{"formula": "CoCa2Si2", "sg": "C2/m, no. 12", "xc": "r2SCAN", "logarithmic volume derivative of the magnetic moment": 3.44, "bulk modulus [GPa]": 57.1}
{"formula": "V2CrRh", "sg": "P4/mmm", "xc": "r2SCAN", "logarithmic volume derivative of the magnetic moment": 5.52, "bulk modulus [GPa]": 155}
{"formula": "NiCu2AsS4", "sg": "I-42m, no. 121", "xc": "r2SCAN", "logarithmic volume derivative of the magnetic moment": 1.81, "bulk modulus [GPa]": 77.9}
{"formula": "Sr6RhSb2", "sg": "P-62m", "xc": "r2SCAN+rVV10", "logarithmic volume derivative of the magnetic moment": 2.20, "bulk modulus [GPa]": 32.7}
{"formula": "Fe9Ta2La", "sg": "R-3m, no. 166", "xc": "r2SCAN", "logarithmic volume derivative of the magnetic moment": 1.01, "bulk modulus [GPa]": 149}
{"formula": "Mn4BaO8", "sg": "I4/m, no. 87", "xc": "r2SCAN+U", "logarithmic volume derivative of the magnetic moment": 0.45, "bulk modulus [GPa]": 166}
{"formula": "Nb6Co16Si7", "sg": "Fm-3m", "xc": "r2SCAN", "logarithmic volume derivative of the magnetic moment": 2.26, "bulk modulus [GPa]": 228}
{"formula": "CaBiFe2O6", "sg": "R3", "xc": "r2SCAN+U", "logarithmic volume derivative of the magnetic moment": 0.20, "bulk modulus [GPa]": 136}
{"formula": "CoHo5Sb2", "sg": "Pnma, no. 62", "xc": "r2SCAN+rVV10", "remark": "4f moments left out", "logarithmic volume derivative of the magnetic moment": 5.61, "bulk modulus [GPa]": 66.8}
{"formula": "Bi3La8Sb3", "sg": "C2, no. 5", "xc": "r2SCAN+rVV10", "logarithmic volume derivative of the magnetic moment": 12.8, "bulk modulus [GPa]": 50.2}
{"formula": "BaSr2O", "sg": "Fd-3m", "xc": "r2SCAN+rVV10", "logarithmic volume derivative of the magnetic moment": -0.22, "bulk modulus [GPa]": 25.7}
{"formula": "ordered MnSb0.5As0.5", "sg": "P-6m2, no. 187", "xc": "r2SCAN", "logarithmic volume derivative of the magnetic moment": 0.78, "bulk modulus [GPa]": 53.0}
{"formula": "Ga3Pt4TiCa2", "sg": "P-4m2, no. 115", "xc": "r2SCAN", "logarithmic volume derivative of the magnetic moment": 1.57, "bulk modulus [GPa]": 120}
{"formula": "Au6Pd2Cr", "sg": "C2/m, no. 12", "xc": "r2SCAN", "logarithmic volume derivative of the magnetic moment": 0.32, "bulk modulus [GPa]": 154}
{"formula": "Fe6TiSi6", "sg": "P6/mmm, no. 191", "xc": "r2SCAN", "logarithmic volume derivative of the magnetic moment": 1.20, "bulk modulus [GPa]": 168}
{"formula": "MnHfS3O12", "sg": "R3c, no. 161", "xc": "r2SCAN+U", "logarithmic volume derivative of the magnetic moment": -0.01, "bulk modulus [GPa]": 61.4}
{"formula": "Co6MnTi5", "sg": "Cmmm, no. 65", "xc": "r2SCAN", "logarithmic volume derivative of the magnetic moment": 1.41, "bulk modulus [GPa]": 162}
{"formula": "Mn3P", "sg": "Cmcm", "xc": "r2SCAN", "logarithmic volume derivative of the magnetic moment": 1.22, "bulk modulus [GPa]": 101}
{"formula": "ZnCoTi4", "sg": "P4/mmm, no. 123", "xc": "r2SCAN", "logarithmic volume derivative of the magnetic moment": 2.09, "bulk modulus [GPa]": 129}
{"formula": "Pt7Ni2La3", "sg": "R-3m, no. 166", "xc": "r2SCAN", "logarithmic volume derivative of the magnetic moment": 1.81, "bulk modulus [GPa]": 161}
{"formula": "MnPd5Bi", "sg": "P4/mmm", "xc": "r2SCAN", "logarithmic volume derivative of the magnetic moment": 0.16, "bulk modulus [GPa]": 135}
{"formula": "CoMnLaP2", "sg": "I-4m2, no. 119", "xc": "r2SCAN", "logarithmic volume derivative of the magnetic moment": 1.92, "bulk modulus [GPa]": 88.0}
{"formula": "CoW2P3", "sg": "C2/m, no. 12", "xc": "r2SCAN", "logarithmic volume derivative of the magnetic moment": 8.98, "bulk modulus [GPa]": 200}
{"formula": "Co3ZrHf2", "sg": "P4/mmm, no. 123", "xc": "r2SCAN", "logarithmic volume derivative of the magnetic moment": 1.60, "bulk modulus [GPa]": 145}